LaAcO2Te in Pmmn, #59, (010) slab by r2SCAN+rVV10 -> surface energy 0.9 J/m²
SnTc2O8 in P-3 by vdW-DF3-opt2 -> net moment 0.0 μB per atom
copper silicide (Cu2Si) in Fm-3m, #225 by r2SCAN meta-GGA -> net moment 0.0 μB per atom
sodium magnesium aluminum arsenide (Na4MgAlAs3) in P2_1/c, #14 by r2SCAN meta-GGA -> computed band gap 1.7 eV